Simulation summary

MgCdZnO3 (C2/m)
functional: r²SCAN
lattice constant a: 13.78 Å
lattice constant b: 3.088 Å
lattice constant c: 6.254 Å
β of the conventional cell: 103.2 °

Fe3RhCo2 (P4/mmm)
functional: PBEsol
density of states within about 0.4 eV of the Fermi level: 0.949 states/eV per atom
spin polarisation near the Fermi level: -59.73 %
largest spin moment on one atom: 2.929 μB

Mg3HfIn4 (C2/m), substitutional Sn impurity at the In site, 1 out of 16
functional: SevenNet-0 (machine-learned potential)
remark: doubtful: it relaxed to a cell whose proportions differ from the given one's by over 8%
substitution energy: -0.18 eV

Ca3Ir2Ga (R-3c), Ge substituting for Ga, 1 in 4
functional: HSE06
density of states within about 0.4 eV of the Fermi level: 0.440 states/eV per atom

Si4CGe3 (Pmm2), substitutional N impurity at the C site, 1 out of 4
functional: r2SCAN+D3(BJ)
computed widest gap near the Fermi level: 0.370 eV
computed gap between filled and empty levels: 0.000 eV

Na3NbS2Se2 (Fmm2), neutral Se-on-Nb antisite, cell size N_atoms = 32
functional: r2SCAN+rVV10
net spin moment of the cell: 1 μB
largest spin moment on one atom: 0.277 μB

RbTlAu2I4 (I222), (010) slab, 8.5 Å slab
functional: HSE06
computed band gap: 3.42 eV

BaSr3Ni2Bi2O12 (P-4m2)
functional: PBEsol
density of states within about 0.4 eV of the Fermi level: 0.484 states/eV per atom

HfPdAgAl (F-43m), (110) surface, 6.8 Å film
functional: r2SCAN+D3(BJ)-ATM+SOC
work function: 4.28 eV

Yb2AgAuIn4 (Amm2)
functional: PBEsol
remark: doubtful: two programs disagree under PBEsol
density of states within about 0.4 eV of the Fermi level: 3.425 states/eV per atom

TiCu3O4 (P2/m), neutral vacant Cu site (site 1 of 3), relative to the pure elements, supercell of 32 atoms
functional: PBEsol
defect formation energy: 0.95 eV

Cu2SnP2 (P-3m1), (10-11) slab, 11.8 Å slab
functional: PBEsol
work function: 4.53 eV

Pb2SSe (I4_1/amd), (110) slab, 6.4 Å slab
functional: HISS+SOC
remark: doubtful: it includes the strain energy of another functional's geometry
surface energy: 0.59 J/m²

MgRhSi2 (Cmcm), (010) slab, 4.5 Å slab
functional: LDA
computed band gap: 0.00 eV

Sr2Au3Al4Sb (P-4m2), neutral H interstitial, relative to the pure elements, supercell of 30 atoms
functional: MS1
remark: doubtful: it includes the strain energy of another functional's geometry
defect formation energy: 0.18 eV

ZrWMoN2 (Cc), neutral B interstitial, 30-atom cell, from the pure elements
functional: r²SCAN
defect formation energy: 0.45 eV

Pd2BiO4 (P-1)
functional: PBEsol
density of states within about 0.4 eV of the Fermi level: 0.238 states/eV per atom

VGe2 (I4/mmm), neutral B interstitial, 27-atom cell, V-rich
functional: LDA
remark: doubtful: it includes the strain energy of another functional's geometry
defect formation energy: 0.67 eV

Ba2Ag3In6 (P-62m), (10-10) slab, 22.3 Å slab
functional: HSE06
remark: doubtful
density of states within about 0.2 eV of the Fermi level: 0.341 states/eV per atom

NaCdAs (Pnma)
functional: HSE06
remark: doubtful: it includes the strain energy of another functional's geometry
energy of formation: -0.47 eV per atom

AlB2-type zirconium diboride, substitutional W impurity at the Zr site, 1 out of 8
functional: PET-OMAD-S (machine-learned potential)
substitution energy: 2.38 eV

BaI2O6 (C2/c), (110) slab, 12.3 Å slab
functional: vdW-DF-cx
electron affinity: 2.62 eV

BaCa2Mg (P4mm), (110) slab, 8.7 Å slab
functional: HSE06
work function: 2.61 eV

Ni2BiS (Pmma), sheet, 1 layer
functional: rev-vdW-DF2
cleavage energy: 0.47 J/m²